Computed values

TcCuO<sub>4</sub> (P6<sub>3</sub>mc, no. 186) was studied in r2SCAN+U+rVV10, where its theoretical VBM–CBM gap equals 1.77 eV.
Y2RhPt5 (P-3m1) was studied in DFT-r2SCAN, where its ΔE<sub>f</sub> equals -0.96 eV atom⁻¹.
Within DFT-r2SCAN, Ir<sub>4</sub>LaCsSi<sub>4</sub> (P4/nmm, no. 129) is found to have a shear modulus of 41 GPa and a Young modulus of 104 GPa.
Within DFT-r2SCAN, HfGeSi (Cmcm) (remark: with spin-orbit coupling) is found to have an energy relative to competing phases of 52 meV atom⁻¹.
The (100) face of Na<sub>2</sub>CS<sub>3</sub> (C2/c, no. 15) was studied in r2SCAN+rVV10, where its surface energy equals 0.26 J/m2.
Within r2SCANh, WRuSn<sub>6</sub>Bi<sub>4</sub>Y<sub>4</sub>O<sub>28</sub> (P1, no. 1) is found to have a theoretical fundamental gap including spin–orbit effects of 1.45 eV, a density of 7.58 g/cc and an energy relative to competing phases of 49 meV atom⁻¹.
GdIn11Ge6Te35Se (P1) was studied in r2SCAN+rVV10, where its atomic volume equals 37.5 Å³ per atom.
The (2-10) face of WTa<sub>35</sub>N<sub>18</sub> (P1, no. 1) was studied in DFT-r2SCAN, where its surface energy equals 3.02 J/m2.
Within r2SCAN+rVV10, Mo<sub>7</sub>W<sub>6</sub>CrTe<sub>28</sub> (P-6, no. 174) is found to have an atomic volume of 25.7 Å³ per atom.
Within DFT-HSE06, PbS3 (P-421m) is found to have a theoretical minimum direct band gap of 1.51 eV.
Within r2SCAN+rVV10, Ga<sub>2</sub>Te<sub>3</sub> (P4<sub>2</sub>/mnm, no. 136) is found to have an atomic volume of 31.9 Å³ per atom.
Within DFT-r2SCAN, Cu<sub>22</sub>MnCa<sub>6</sub> (Fm-3m, no. 225) (remark: the magnetic order is undecided) is found to have a maximum on-site magnetic moment of 4.11 μ_B, a saturation magnetisation μ_0M_s of 0.11 T and an absolute spin polarisation at the Fermi level of 5 %.